{"compound": "an isolated pair of neutral Sr and Xe atoms", "system": "lowest electronic state found, relative to the separate atoms", "method": "scalar-relativistic r2SCAN", "remark": "not checked against measurements", "interaction energy (0.35 Å apart) [eV]": 8083.8, "interaction energy (0.4 Å apart) [eV]": 5545.8, "interaction energy (0.45 Å apart) [eV]": 3958.6, "interaction energy (0.5 Å apart) [eV]": 2937.0, "interaction energy (0.6 Å apart) [eV]": 1716.3, "interaction energy (0.7 Å apart) [eV]": 1023.1}
{"compound": "carbon–chlorine neutral-atom pair in isolation", "system": "pair energy minus the sum of the isolated-atom energies, lowest state found", "method": "scalar-relativistic Hartree-Fock", "remark": "not checked against measurements", "interaction energy (0.35 Å apart) [eV]": 738.6, "interaction energy (0.4 Å apart) [eV]": 527.4, "interaction energy (0.45 Å apart) [eV]": 388.8, "interaction energy (0.5 Å apart) [eV]": 295.6, "interaction energy (0.6 Å apart) [eV]": 183.3, "interaction energy (0.7 Å apart) [eV]": 116.9}